Compound  Space group  System  Functional  Result
ZrB2  -  (10-11) film, ~13 Å thick, outermost Zr replaced by Hf  v2-sregTM  calculated bandgap energy 0.00 eV
Sc5Ni2Sn  #69  Co(Ni) defect, 1/8 substitution  DFT (r2SCAN)  average DOS within approximately ±0.4 eV of the Fermi level 1.074 states/eV per atom
Pd2Au5Zn  #55  -  DFT-PBEsol  B0 175 GPa
DyCuAs2  #129  -  hybrid DFT (HSE06)  net spin moment 1.24 μ_B/atom